Computed values

When Cu2O, doped with 10^19 cm⁻³ K, grown at 450 °C with anion share 0.5 is calculated with VASP (PBEsol) (remark: an upper limit), the log10 of the compensating charge concentration in cm⁻³ is 12.

When Ba4Bi2Co4O13 (space group P1) is calculated with r2SCAN+U, the mass density is 6.83 g/cc.